monoclinic HfTi₂VO₈ (Pm); PBEsol; mean interatomic distance between titanium and its 5 nearest neighbouring atoms 1.901 Å